{"formula": "sinoite (disilicon dinitride oxide)", "case": "(010) facet, film 5.5 angstroms in thickness", "xc": "HSE06 hybrid DFT", "electron affinity [eV]": 3.21}
{"formula": "tin platinum selenide (SnPtSe4)", "case": "2D sheet", "xc": "TPSS", "electron affinity [eV]": 4.56}
{"formula": "β-AlGaO3(100) slab", "case": "film 17.7 angstroms in thickness", "xc": "DFT (PBEsol)", "electron affinity [eV]": 3.89}
{"formula": "fergusonite LaNbO4", "sg": "C2/c", "case": "(010) surface, 17.1 Å film", "xc": "HSE06@PBE", "electron affinity [eV]": 2.52}
{"formula": "rhombohedral Al2NP(11-20) slab", "sg": "No. 160", "case": "film 5.2 angstroms in thickness", "xc": "DFT (PBE)", "electron affinity [eV]": 4.36}
{"formula": "rhombohedral ordered In0.5Ga0.5Se", "sg": "No. 160", "case": "2D sheet, 1L", "xc": "PBE+D3(BJ)", "remark": "doubtful", "electron affinity [eV]": 4.40}
{"formula": "monoclinic arsenic triselenide", "sg": "No. 12", "case": "2D sheet, 1L", "xc": "PBE+D3(BJ)", "electron affinity [eV]": 4.35}
{"formula": "beta-Mg2P2O7", "sg": "C2/m", "case": "(110) surface, 10.0 Å film", "xc": "DFT (PBE)", "electron affinity [eV]": 2.41}
{"formula": "trigonal MoSSe", "sg": "No. 164", "case": "2D sheet, 2 ML", "xc": "PBE0@PBE", "remark": "doubtful", "electron affinity [eV]": 4.37}
{"formula": "monoclinic zirconia(001) slab", "sg": "No. 14", "case": "film 5.3 angstroms in thickness", "lab value": "ZrO2 (phase not stated): electron affinity 2.4 eV", "xc": "DFT (PBE)", "electron affinity [eV]": 3.10}
{"formula": "orthorhombic diindium pentatelluride", "sg": "No. 36", "case": "2D sheet, 1L", "xc": "PBE0@PBE", "electron affinity [eV]": 3.35}
{"formula": "rhombohedral ordered Sn0.5Ge0.5(0001) slab", "sg": "No. 166", "case": "7.1 Å thick hydrogen-passivated film", "xc": "rVV10", "electron affinity [eV]": 4.67}